Calculations on In3Al2As3Sb2 in #160 with PBEsol yield a volume of 29 Å³/atom.